DFT results

When a Li monovacancy in Li₂CN₂ (lithium cyanamide) (space group No. 139) (in the growth environment that most promotes this defect) is calculated with r2SCAN with HSE06 band edges (remark: further charges may be stable), the formation energy with Fermi level in mid gap is 1.57 eV.